Calculated properties

Crystal, Space group, experiment, Method, Cohesive energy by the RPA [eV per atom]
alpha-MnAs, P63/mmc, -, the RPA on formation and cohesion (on r²SCAN's orbitals), 3.01
rock-salt scandium arsenide, -, cohesive energy = 945 kJ/mol (heats of formation), the RPA on formation and cohesion (on r²SCAN's orbitals), 4.85
Ti₆AlSn, P-6m2, -, the RPA on formation and cohesion (on r²SCAN's orbitals), 4.57
Zr3SnO8, P-43m, -, the RPA on formation and cohesion (on r²SCAN's orbitals), 6.62
LiCo₂Ge, Fm-3m, -, the RPA on formation and cohesion (on r²SCAN's orbitals), 3.58
rock-salt zirconium nitride, -, cohesive energy = 7.48 eV per atom (NaCl type), the RPA on formation and cohesion (on r²SCAN's orbitals), 7.20
C54 TiSi2, Fddd, -, the RPA on formation and cohesion (on r²SCAN's orbitals), 4.97
MnFe₂Co₃, P4/mmm, -, the RPA on formation and cohesion (on r²SCAN's orbitals), 4.02